Simulation summary

At the r2SCAN level, Ga5N2As2Sb [R3m] shows a lowest optical phonon at the zone centre (negative if imaginary) of 38.90 cm⁻¹. At the PBEsol level, Zr2PdAs3 [P-4m2] shows a lowest optical phonon at the zone centre (negative if imaginary) of 64.65 cm⁻¹. At the PBEsol level, La3P2S [P-3m1] shows a lowest optical phonon at the zone centre (negative if imaginary) of 85.12 cm⁻¹, a resistivity from phonons at 300 K (in the basal plane) of 20.33 μΩ cm, a resistivity from phonons at 300 K (along c) of 23.36 μΩ cm, an electron-phonon coupling constant λ of 0.224 and an electrons' mean free path at 300 K of 11.62 nm. According to LDA, LiNbOsSn [F-43m] has a lowest optical phonon at the zone centre (negative if imaginary) of 179.4 cm⁻¹, a mean electronic relative permittivity of 25.99, a long-wavelength refractive index (mean over directions) of 5.098 and a birefringence (extraordinary less ordinary index) of 0.000. At the HSE06+D3(BJ) level, Bi2OSe2 [C2/m] (at the lattice parameters of Bi2OS2) shows a lowest optical phonon at the zone centre (negative if imaginary) of 41.61 cm⁻¹. According to HSE06, NaBrF2 [P63/mmc] (at 12 GPa) has a lowest optical phonon at the zone centre (negative if imaginary) of -80.10 cm⁻¹. According to LDA, 1T-palladium diselenide (strained +1.5% in shear between [0001] and [1-100]) has a lowest optical phonon at the zone centre (negative if imaginary) of 117.0 cm⁻¹. At the SevenNet-l3i5 (machine-learned potential) level, ZrVAs2 [P63mc] (remark: not the ground state) shows a lowest optical phonon at the zone centre (negative if imaginary) of 88.59 cm⁻¹. At the r2SCAN level, AgCuSb [F-43m] (-1.5% equibiaxial strain in (001)) shows a lowest optical phonon at the zone centre (negative if imaginary) of 99.43 cm⁻¹. At the HSE06 level, In4AlPAs4 [Imm2] shows a lowest optical phonon at the zone centre (negative if imaginary) of 48.37 cm⁻¹. At the SevenNet-0 (machine-learned potential) level, ScAlSe2O6F2 [Pm] shows a lowest optical phonon at the zone centre (negative if imaginary) of 42.82 cm⁻¹. According to MACE-MPA-0 (machine-learned potential), NbRu2 [Fd-3m] has a lowest optical phonon at the zone centre (negative if imaginary) of -74.68 cm⁻¹. According to PET-OMat-S (machine-learned potential), LiCd2GaS4 [I-42m] (+3% biaxial strain in the (001) plane) has a lowest optical phonon at the zone centre (negative if imaginary) of 63.65 cm⁻¹. According to SOGGA, Zr2TiCu [P4/mmm] has a lowest optical phonon at the zone centre (negative if imaginary) of 117.2 cm⁻¹. At the MACE-MPA-0 (machine-learned potential) level, BaNb2O6 [P4/mmm] shows a lowest optical phonon at the zone centre (negative if imaginary) of -186.2 cm⁻¹. At the HSE06 level, CsHO [Cmc21] shows a lowest optical phonon at the zone centre (negative if imaginary) of 42.72 cm⁻¹. According to r2SCAN, Cu2GeSe2Te [Imm2] has a lowest optical phonon at the zone centre (negative if imaginary) of 53.17 cm⁻¹, a mean lattice thermal conductivity at 300 K of 5.805 W/(m K) and a mean lattice thermal conductivity at 300 K with a single isotope of each element of 5.884 W/(m K). According to HSE06, NbNi3Al4 [Pm] has a lowest optical phonon at the zone centre (negative if imaginary) of 67.05 cm⁻¹. According to PBEsol, lead metastannate [R-3] (at a pressure of 3 GPa) has a lowest optical phonon at the zone centre (negative if imaginary) of 91.89 cm⁻¹, a mean electronic relative permittivity of 5.417, a long-wavelength refractive index (mean over directions) of 2.327 and a birefringence (extraordinary less ordinary index) of -0.027. At the HSE06 level, Ti3Cu [Pm-3n] (on the lattice of Ti3Au) shows a lowest optical phonon at the zone centre (negative if imaginary) of 114.5 cm⁻¹. According to MACE-MPA-0 (machine-learned potential), ScLiO2 [P63/mmc] has a lowest optical phonon at the zone centre (negative if imaginary) of -72.85 cm⁻¹. According to r2SCAN, In2ZrF6 [C2/m] has a lowest optical phonon at the zone centre (negative if imaginary) of 26.39 cm⁻¹, a mean electronic relative permittivity of 3.191 and a long-wavelength refractive index (mean over directions) of 1.786. At the PET-OMat-S (machine-learned potential) level, NbVFe [Imma] (+1.2% equibiaxial strain in (010)) shows a lowest optical phonon at the zone centre (negative if imaginary) of 102.4 cm⁻¹. According to r2SCAN, scandium orthovanadate [P2/c] has a lowest optical phonon at the zone centre (negative if imaginary) of 58.30 cm⁻¹, a mean electronic relative permittivity of 6.021 and a long-wavelength refractive index (mean over directions) of 2.454. According to EAM (force field), alpha-titanium [P63/mmc] (-1.2% equibiaxial strain in (10-10)) has a lowest optical phonon at the zone centre (negative if imaginary) of 143.5 cm⁻¹. At the PET-OMAD-S (machine-learned potential) level, ZrTiGe2Si2 [C2/m] shows a lowest optical phonon at the zone centre (negative if imaginary) of 108.8 cm⁻¹. At the MACE-MPA-0 (machine-learned potential) level, Ca3NiAl3Si2 [P-62m] shows a lowest optical phonon at the zone centre (negative if imaginary) of 125.1 cm⁻¹. According to PBEsol, Mn2CoGe [F-43m] (-1.5% [001] uniaxial strain) has a lowest optical phonon at the zone centre (negative if imaginary) of 217.5 cm⁻¹. According to LDA, clausthalite (lead(II) selenide) (-1.2% [111] uniaxial strain) has a lowest optical phonon at the zone centre (negative if imaginary) of 57.13 cm⁻¹. At the r2SCAN level, NaLiZn2I6 [Cm] shows a lowest optical phonon at the zone centre (negative if imaginary) of 24.89 cm⁻¹, a mean electronic relative permittivity of 3.825 and a long-wavelength refractive index (mean over directions) of 1.956. According to PET-OMat-S (machine-learned potential), W2MoGeC4 [P3m1] (-0.5% biaxial strain in the (11-20) plane) has a lowest optical phonon at the zone centre (negative if imaginary) of 40.46 cm⁻¹. According to r2SCAN, ZnInAsSe [R3m] has a lowest optical phonon at the zone centre (negative if imaginary) of 48.23 cm⁻¹, a mean lattice thermal conductivity at 300 K of 9.503 W/(m K), a lattice thermal conductivity across the c axis at 300 K of 9.230 W/(m K), a lattice thermal conductivity along the c axis at 300 K of 10.05 W/(m K) and a mean lattice thermal conductivity at 300 K with a single isotope of each element of 9.628 W/(m K).